{"compound": "K2AgCuTe2", "space_group": "P-6m2", "method": "r²SCAN", "θD from the mean sound velocity [K]": 206.0}
{"compound": "MgNi2B2", "space_group": "I4/mmm", "method": "HSE12s", "elastic stiffness c33 [GPa]": 299.1, "elastic stiffness c44 [GPa]": 93.83, "Poisson's ratio (Voigt–Reuss–Hill average)": 0.315, "polycrystalline longitudinal sound velocity [km/s]": 7.366, "polycrystalline shear wave velocity [km/s]": 3.826, "θD from the mean sound velocity [K]": 598.2}
{"compound": "Cd2SeS", "space_group": "Pmc21", "method": "rSCAN", "electron effective mass [m0]": 0.12}
{"compound": "Pd3AuZn", "space_group": "C2/c", "method": "HSE", "volume [Å3/atom]": 15.3}